Compound  Symmetry  Functional  Absorption cross section per unit volume of a small sphere in water from 400 to 700 nm [μm²/μm³]  Absorption cross section per unit volume of a small sphere in water from 700 to 1350 nm [μm²/μm³]
BaPt₂Ge  Pnma, No. 62  r²SCAN  18  4.6
Cu2Au2Sn  P4/mbm  r²SCAN  15  2.3
AgBi2SnSe4  P2/m  r2SCAN+rVV10  9.2  4.2
ScIr6Al5  Immm  r²SCAN  13  6.2
Ba₅In₄  C2/m, No. 12  r²SCAN  22  6.4
HfTiMnCo  F-43m  r²SCAN  9.1  4.4
Hf2RhZn  P4/mmm  r²SCAN  16  5.2
YTiAs  P4/nmm, No. 129  r²SCAN  16  7.0
BaCo₂In₉  P6/mmm, No. 191  r²SCAN  10  2.8
Ag4AuGa4  I4/mmm  r²SCAN  8.9  2.0
Ca₂MgPd₂  C2/c, No. 15  r²SCAN  35  5.6
TiNbSi  Pnma, No. 62  r²SCAN  13  4.5
SrRuIn₄  Pmma, No. 51  r²SCAN  14  5.2
Sc₂HfTiP₄  P2/m, No. 10  r²SCAN  14  10
Zr₄NbRu₅  P4/mmm, No. 123  r²SCAN  9.2  4.8
ScZrNiSi₂  C2/m, No. 12  r²SCAN  14  5.7
Na4AuSn  Fmmm  r²SCAN  22  11
GeSb₄Te₄  P3̄m1, No. 164  r2SCAN+rVV10  6.9  1.6
ScZr₇  Fm3̄m, No. 225  r²SCAN  16  4.8
Mg₇In₂Ga  P3m1, No. 156  r²SCAN  6.8  4.9
Sc4ZrNi5  P4/mmm  r²SCAN  18  9.6
Y₄Ga₂N  I4/mmm, No. 139  r²SCAN  19  4.8
RhPd₃B₂  Pm, No. 6  r²SCAN  19  6.5
Mg₃Au₂Ga₂  Cmmm, No. 65  r²SCAN  12  1.8
Y4Ru3Pt  P4/mmm  r²SCAN  21  6.8
CaSc₂Ni₂  P4/mbm, No. 127  r²SCAN  19  7.6
Ta₂Te  C2/m, No. 12  r²SCAN  13  4.8
Mg₂IrSn₂  C2/m, No. 12  r²SCAN  19  6.4
Cu₃SeS₂  Cmcm, No. 63  r²SCAN  13  22
Zr₃As₂  Pnma, No. 62  r²SCAN  15  5.6
Sr₂NiRh₃As₄  P4̄m2, No. 115  r²SCAN  29  7.2
La4Mg3Rh2  P2/m  r²SCAN  21  5.9